First-principles data

Compound; Space group; Functional; Result
Al3ZnZr2; P63/mmc, #194; r2SCAN meta-GGA; "nearest-neighbour spacing d(Al–Al) 2.59 Å; shortest Zn–Al distance 2.65 Å; shortest Zr–Al distance 3.07 Å"
GdInPt2Si; P4/nmm, #129; r2SCAN meta-GGA; "shortest Pt–Si distance 2.31 Å; shortest Pt–In distance 2.80 Å; shortest Gd–Pt distance 3.16 Å"
GaLa2Ru2; C2/c, #15; r2SCAN meta-GGA; "shortest Ru–Ga distance 2.60 Å; shortest La–Ru distance 2.63 Å"
Ca2PbS4Sr; Imma, #74; r2SCAN+rVV10; "shortest Ca–S distance 2.86 Å; shortest Sr–S distance 2.97 Å; shortest Pb–S distance 2.98 Å"